Computed values

1. Ti6Ge5(011) (Ibam) on KTbS2(10-14) (R-3m): r2SCAN+rVV10 shortest distance across 2.44 Å, interface dipole 1.05 eV